Computed values

| Formula | Space group | System | Theory | Remark | Result |
|---|---|---|---|---|---|
| zinc-blende SiGe | - | Cd(Si), an ordered alloy, charge -1, spin 1/2, about Cs symmetry, nucleus: Ge with 3 Si at 2.37 to 2.38 Å and 1 Cd at 2.63 Å, with the most spin | PBEsol on HSE06 geometries | sensitive to the k-mesh; the isotropic part lacks core polarization | isotropic hyperfine coupling A_iso of the ⁷³Ge nucleus -21.4 MHz; ⁷³Ge axial hyperfine parameter b (defined by A∥ = a + 2b) -10.8 MHz |
| Si out-diffusion at the Ta(110) surface | - | 1.6 Si·nm⁻², most stable 2.15–4.3 Å subsurface site → most stable surface site | BEEF-vdW on rescaled rev-vdW-DF2 geometries | not checked against measurements; metastable, as a structure with a displaced host atom lies over 1 eV lower; the saddle leads to a state with a displaced host atom; not the effective barrier, as the route passes a lower minimum that would trap the atom | transition-state energy relative to the initial state, excluding zero-point energy 1.15 eV |
| (0001) face of bare titanium | - | ordered monolayer of the thiol C4H10S (R-SH → RS* + ½ H2, R = butyl), coverage 4.49 molecules nm⁻², 1 per surface cell | optB88-vdW on rev-vdW-DF2 geometries | not checked against measurements; r2SCAN+rVV10's magnetism here may be an artefact; noisy by about 0.05 eV | Φ_bare 4.58 eV |
| m-ZrO2 (001) slab in vacuum (P21/c, 6 cation layers) | - | 2×1 lateral cell (54 Å²), no adsorbates, 1 substitutional Si at Zr sites, dopants in the film centre | LDA on r2SCAN+rVV10 geometries | not checked against measurements; the doped film is only metastable | ΔE_sol (reactant α-cristobalite, product m-ZrO2) 1.178 eV per Si; abs. change in face-to-face E_vac offset (doped vs. undoped) 0.01 eV |
| amorphous indium gallium zinc oxide with an atomic ratio of In:Ga:Zn = 1:4:1 | - | Zn atom (bonded to 4 O at 1.92 to 2.00 Å), pristine, quenched model 5 | r2SCAN with semicore states | such values missed their lab check; a learned potential made the glass | C_Q (e²qQ/h) of ⁶⁷Zn 13.4 MHz |
| Ga2O3 in the amorphous state | - | O atom (bonded to 4 Ga; 3.90 Å from the defect) at an O vacancy (charge +2; the missing O was bonded to 4 Ga; nearest metals Ga at 2.1 Å, Ga at 2.2 Å, Ga at 2.3 Å, Ga at 2.5 Å and Ga at 3.4 Å) | r2SCAN | not checked against measurements; a learned potential made the glass; without the cell's charged background, about 0.2 eV higher per unit of positive charge; with the core hole its sign may differ | O 1s BE shift (initial state only) vs. mean O BE of the defect-free film 0.40 eV; O 1s BE shift (initial state only, same atom, defective minus pristine) 0.29 eV |
| an O vacancy near the interface of amorphous HfO2 on amorphous Al2O3 | - | 5.5 Å into the amorphous HfO2 from interface 1, at a site bonded to 3 Hf, Fermi level at the VBM of amorphous HfO2, against O2 molecules | HISS | one site in one model; not checked against measurements | formation energy for a defect charge of 0 6.74 eV |
| amorphous Si4O5N2 | - | reaction Si-N + H2 → Si-H + H-N of one molecule with one Si-N bond, at the bond with the lowest transition state found | r2SCAN+rVV10 | barely checked against measurements; a learned potential made the glass; probably about 0.2 eV too low, to judge by coupled cluster on molecules | reaction barrier measured from the molecule's most stable state beside the bond 0.92 eV |
| WN | #221 | Sn(i) | optB86b-vdW on r2SCAN geometries | not checked against measurements; it pushes an atom of W off its site | Sn defect formation energy (reference: elemental bulk Sn) 4.56 eV |
| rhombohedral YOF | #166 | Ni(Y) | r2SCAN | - | Bader charge on Ni for defect charge state q = +2 1.48 e; Bader charge on Ni for defect charge state q = 0 1.49 e; Bader charge on Ni for defect charge state q = -1 1.28 e; Bader charge on Ni for defect charge state q = -2 0.70 e; Bader charge on Ni for defect charge state q = -3 0.16 e |
| the gas-phase dissociation InMe(OtBu) → InMe + OtBu | - | - | CCSD(T)//ωB97X-D3(BJ) | not checked against measurements | BDE(0 K) 2.01 eV |
| O vacancy capturing one H in amorphous In-Si-O (In:Si = 5:1) | - | EF = EC, 11 sampled sites capable of trapping electrons | r2SCAN | a learned potential made the glass; not checked against measurements | fraction of sites where charge state +1 has the lowest formation energy 100 % |